DFT results

| compound | space group | system | functional | remark | result |
|---|---|---|---|---|---|
| ZnInGaO4 | R3m | Pt on In's site | DFT-HSE06 | - | distance from the Pt atom to its nearest neighbour, O (charge +1) 2.02 Å; displacement of the Pt atom from the lattice site (charge +1) 0.02 Å |
| α-cristobalite SiO2(101) with 4.9 single silanols per nm² | - | Cl atom (in Cl4Mo; bonded to Mo; one of 2 alike) of the adsorbed product of the step O-H* + MoCl5 → O-MoCl4* + HCl, coverage 0.61 per nm² | PBEsol ΔSCF on r2SCAN+rVV10 geometries | its lab check passed, but had no case like this; the product may have lower forms | core-level Cl 2p3/2 binding energy (from the vacuum level of the adsorbate-free surface, calibrated to one measured line) 205.37 eV |